trigonal tin zinc oxide Sn₂ZnO₃ (P3̄m1); DFT (PBEsol); near-Fermi-level density of states (DOS, window half-width ≈ 0.2 eV) 0.165 states/eV per atom
rhombohedral AlBAs₂ (R3m); DFT (PBEsol); electron effective mass m* 0.32 m_e